- Ti4N5 (100) (I4/m), 9.9 Å thick: HSE (remark: doubtful: it includes the strain energy of another functional's geometry) surface energy 1.43 J/m^2
- CsHg2GaSe4, slab cut parallel to the (001) plane, thickness t ≈ 9 Å (ordered-cell indices), Cd substitution at the outermost Hg sites: GGA-PBEsol conduction band minimum below the vacuum level 3.89 eV